DFT results

When interfacial Mn in Mo(110)/bcc Ta(110) matched in a coincidence cell (ground-state site, 1 solute atom / 0.63 nm², 9:8 surface-cell match, in-plane rotation 19.5°, strain in Ta 1.1% and 1.1%) is calculated with r2SCAN meta-GGA (remark: an idealized interface, with no sites tried inside the Ta; an atom of the conductor has entered the other material), the solute-to-nearest-Mo distance for the Mn solute is 2.52 Å, the solute-to-nearest-Ta distance for the Mn solute is 2.62 Å, the Bader charge on the Mn solute atom is -0.45 e, the Hirshfeld spin moment of the Mn solute is 2.33 μ_B and the manganese solute atomic volume from Voronoi analysis is 15.2 Å^3.